Computed values

With r2SCAN+U, we obtain for TiNbO4 (No. 65) a bulk modulus of 208 GPa.
With DFT-r2SCAN, we obtain for Y2Ni3Cu4 (No. 69) a ρλ along the worst axis of 17.9 ×10⁻¹⁶ Ω m².
With r2SCAN+rVV10, we obtain for SrPd3Bi3 (No. 176) an ε″ (interband, 0.5 eV) of 74, an ε″ (interband, 0.75 eV) of 51, an ε″ (interband, 1 eV) of 32, an ε″ (interband, 1.25 eV) of 24, an ε″ (interband, 1.5 eV) of 19 and an ε″ (interband, 2 eV) of 17.
With DFT-r2SCAN, we obtain for BaZn2 (C2/m) a width of the hyperbolic region of 0.00 eV and an interband ε_2 averaged over 800–2500 nm of 38.